{"compound": "WMoS₃Te", "space_group": "Pm", "system": "two-dimensional (2D) nanosheet, 1 monolayer", "method": "r²SCAN+rVV10", "remark": "doubtful", "electron affinity [eV]": 3.53}
{"compound": "NiTa2O6", "space_group": "P42/mnm", "system": "(001) surface, 18.0 Å film", "method": "DFT-r2SCAN", "electron affinity [eV]": 5.23}
{"compound": "cadmium bromide", "space_group": "R3̄m", "system": "two-dimensional (2D) nanosheet, 3-layer stack", "method": "optB86b-vdW", "electron affinity [eV]": 4.45}
{"compound": "GaAlNSb", "space_group": "Cc", "system": "(010)-oriented surface, 11.2 Å thick layer", "method": "DFT (LDA)", "electron affinity [eV]": 4.20}
{"compound": "ordered AgCl₀.₅Br₀.₅", "space_group": "Fmm2", "system": "(010)-oriented surface, 11.8 Å thick layer", "method": "DFT-PBEsol", "electron affinity [eV]": 4.40}
{"compound": "Rb₂NaAs", "space_group": "P6₃/mmc", "system": "(112̄0)-oriented surface, 10.8 Å thick layer", "method": "DFT (LDA)", "electron affinity [eV]": 2.70}
{"compound": "ZnSbI", "space_group": "Cmcm", "system": "two-dimensional (2D) nanosheet, 1 monolayer", "method": "DFT (LDA)", "electron affinity [eV]": 4.39}
{"compound": "CdZn₂Te₃", "space_group": "Imm2", "system": "(010)-oriented surface, 19.7 Å thick layer", "method": "DFT-r2SCAN", "electron affinity [eV]": 3.69}
{"compound": "Cs₂AgGaCl₆", "space_group": "Fm3̄m", "system": "(110)-oriented surface, 14.3 Å thick layer", "method": "DFT-r2SCAN", "electron affinity [eV]": 4.80}
{"compound": "half-Heusler VRuSb", "space_group": "F-43m", "system": "(110) surface, 6.3 Å film", "method": "HISS", "electron affinity [eV]": 4.12}
{"compound": "Ba2Se3", "space_group": "P-1", "system": "(001) surface, 19.5 Å film", "method": "DFT-r2SCAN", "electron affinity [eV]": 2.39}
{"compound": "HgSbTeI", "space_group": "Cm", "system": "(010) surface, 6.4 Å film", "method": "DFT-PBEsol", "electron affinity [eV]": 3.98}
{"compound": "AgCd₂GaSe₄", "space_group": "Cm", "system": "(010)-oriented surface, 6.3 Å thick layer", "method": "DFT-PBEsol", "electron affinity [eV]": 4.16}
{"compound": "AgZn₂GaS₄", "space_group": "I4̄2m", "system": "(100)-oriented surface, 13.7 Å thick layer", "method": "DFT-HSE06", "electron affinity [eV]": 4.51}
{"compound": "SnPtO₄", "space_group": "C2/m", "system": "two-dimensional (2D) nanosheet, 3-layer stack", "method": "optB86b-vdW", "electron affinity [eV]": 5.31}
{"compound": "Ag₂TlAsS₄", "space_group": "I222", "system": "(100)-oriented surface, 10.0 Å thick layer", "method": "DFT-PBEsol", "remark": "doubtful: the cells may differ in a second way, such as a distortion that only some of them made, so their differences needn't come from the stated change", "electron affinity [eV]": 4.40}
{"compound": "MgCdS2", "system": "(010) film, about 13 Å thick", "method": "HISS", "electron affinity [eV]": 3.40}
{"compound": "scheelite-type cesium pertechnetate", "space_group": "I4₁/a", "system": "(001)-oriented surface, 7.0 Å thick layer", "method": "DFT-PBEsol", "electron affinity [eV]": 3.56}
{"compound": "CsHg₂GaTe₄", "space_group": "I222", "system": "(001)-oriented surface, 9.4 Å thick layer", "method": "DFT-HSE06", "electron affinity [eV]": 3.37}
{"compound": "PbVO3Cl", "space_group": "Pnma", "system": "(001) surface, 10.7 Å film", "method": "DFT (LDA)", "electron affinity [eV]": 5.81}
{"compound": "PbAl2TiO6", "space_group": "C2/c", "system": "(001) surface, 8.3 Å film", "method": "vdW-DF-C09", "electron affinity [eV]": 3.64}
{"compound": "KSnF3", "space_group": "R-3", "system": "(10-11) surface, 21.4 Å film", "method": "DFT-HSE06", "electron affinity [eV]": 1.04}
{"compound": "BiSeBr", "system": "S substituting for Se in a sheet, 1 in 12", "method": "HISS", "remark": "doubtful", "electron affinity [eV]": 4.55}
{"compound": "Sb₃AsS₆", "space_group": "P2₁/m", "system": "two-dimensional (2D) nanosheet, 1 monolayer", "method": "rVV10", "electron affinity [eV]": 4.61}